First-principles data

- Si: the Si(001) surface with 2 B and 4 H added, structure 40bba9: PBEsol energy difference ΔE with respect to the starting configuration -0.39 eV